Simulation summary

## Pb5Sn2Se7 (#71), Immm ordering, 48% unlike pairs
PET-OMAD-S (machine-learned potential) results
energy relative to the Immm order with 43% unlike pairs: 0.029 meV/atom

## Cu2GaScS4 (I-4)
MACE-MPA-0 (machine-learned potential) results
elastic constant C44: 26.30 GPa
Poisson's ratio (Hill average): 0.369
longitudinal speed of sound in a polycrystal: 4.988 km/s
transverse speed of sound in a polycrystal: 2.270 km/s
elastic Debye temperature: 279.2 K